[DFT-r2SCAN] Sc6Cr2InS3 in C2/m (remark: not the ground state): magnetization M = 0.67 μB per atom